otherwise clean GaN(11-20), reaction C2H5* + H* → C2H6(g) (recombinative desorption) at two bonded surface atoms (Ga-C2H5 and N-H), 1.14 nm² cell by r2SCAN+rVV10 -> zero-point correction to the activation barrier -0.14 eV, zero-point vibrational contribution to the energy of reaction to the separated products -0.04 eV
gaseous AlMe2Et, name: ethyldimethylaluminium by ωB97M-V//ωB97X-D3(BJ) (remark: not checked against measurements; the ion is at best metastable) -> adiabatic electron affinity (AEA) -0.17 eV, E(neutral) − E(anion) at the anion's equilibrium geometry 0.55 eV